Formula & Space group & System & Theory & Substitutional energy [eV] \\
\hline
TiMo3S5Se3 & Cm & In at the Mo position (site 3 of 3), 1 of 6 replaced & r²SCAN+rVV10 & 3.2 \\
V3B2 & P4/mbm & Sb at the vanadium position (12-fold site), 1 of 18 replaced & r²SCAN+SOC & 2.9 \\